1. wurtzite LiBr (P63mc), at 4.5 GPa: DFT (PBEsol) lowest optical phonon frequency at Γ (imaginary shown as negative) 36.08 1/cm, ε∞ (isotropic average) 3.071, orientationally averaged refractive index in the long-wavelength limit 1.752, birefringence n∥ − n⊥ relative to the optic axis 0.020 [measured: LiBr (cubic, Fm-3m) at ambient pressure: refractive index = 1.783 (single crystal, at 589 nm, 298 K); LiBr (phase not stated) at ambient pressure: electronic permittivity = 3.17 (4 K)]
2. orthorhombic MgCd2Zn3Te6 (Pmm2): SCAN+rVV10 (remark: doubtful: it includes the strain energy of another functional's geometry) E_f -0.5 eV atom⁻¹
3. GaNbO4 (P2/c): MACE-MPA-0 (machine-learned potential) (remark: without LO-TO splitting) maximum zone-center phonon frequency (no LO-TO splitting) 778 1/cm
4. monoclinic ordered K0.5Rb2.5AgBr2 (C2/m), -0.75% uniaxial strain along [100]: HSE06 hybrid DFT (remark: doubtful) hole conductivity effective mass (directional harmonic mean) 1.371 mₑ
5. Au3Al5 (Pmmm): EAM (force field) (remark: doubtful: the cell is unstable against strain in DFT) bulk modulus 98 GPa
6. YLu2TaO7 (Cmcm), +2.25% biaxial strain in the (001) plane, other dimensions held: SevenNet-0 (machine-learned potential) E(ε) − E(0) 14.23 meV/atom, mean biaxial stress (tension positive) 7.432 GPa
7. monoclinic SrCaV2O7 (C2): HSE06+BSE electron–hole binding energy of the lowest direct excitonic state 2.238 eV, first bright exciton energy EX 3.472 eV, RI at 589 nm (incl. excitons) 1.957
8. tetragonal ordered Tl2S2.5Te0.5 (I4/m): SevenNet-l3i5 (machine-learned potential) volume per atom 26 Å^3/atom